Calculated properties

Within DFT (r2SCAN), the Sc–Cu complex (Sc_Hf–Cu_i) in monoclinic hafnium oxide in P2_1/c (total spin moment of 0 μB in the 0 charge state and 1 μB in the -1 charge state, with a metastable structure in the 0 charge state) (remark: one charge is never the lowest (negative U); the host also self-traps holes; such values missed their lab check) is found to have an emission width at 0 K (hole capture at charge -1) of 0.53 eV.
Within r2SCAN+rVV10, the reaction Si-O + H2 → Si-H + H-O of one molecule with one Si-O bond in standard-density a-SiO2 network prepared by the bond-switch technique (product structure from scission of a representative 1.62 Å bond in a 127° Si–O–Si bridge, target Si originally bound to 4 O, departing O to 2 Si) (remark: the glass is a bond-switching model) is found to have a Bader charge of the attacked Si of 3.13 e, a Bader charge of the leaving O of -1.45 e, a Bader charge of the molecule's attacking H of -0.68 e and a Bader charge of the transferred H of 0.65 e.